orthorhombic ordered Rb₀.₅Cs₀.₅O₃ in Cmmm was studied in hybrid DFT (HSE06), where its cell volume per atom equals 21 Å3/atom.
rhombohedral CsClF₆ in R3̄ ((0001) biaxial strain, ε∥ = +1.6%, ε⊥ = 0) was studied in DFT (r2SCAN), where its frequency of the lowest Γ-point optical mode (negative values denote imaginary frequencies) equals 51.61 1/cm, its average high-frequency dielectric constant equals 2.365, its static refractive index n(0) averaged over directions equals 1.538 and its double refraction (ne − no) equals 0.021.